When Nb3TeBr3Cl4 in P3m1 is calculated with r2SCAN+rVV10, the distance to the next valence band is 0.00 eV.

We ran r²SCAN on Ac2TiN3H in Immm and found that its distance to the next valence band is 0.59 eV.